Calculated properties

* MgAg$_{2}$Zn [Fm-3m, No. 225], start: PBEsol: G₀W₀@PBEsol electron lifetime at 2 eV (G0W0 on PBEsol) 16.1 fs, electron inelastic mean free path at 2 eV (G0W0 on top of PBEsol) 16.9 nm, τ$_{h}$ at 2 eV (G₀W₀, PBEsol starting point) 9.9 fs, hole λ$_{inel}$ (2 eV, G₀W₀ on PBEsol) 10.6 nm, electron inelastic mean free path at 5 eV (G0W0 on top of PBEsol) 4.4 nm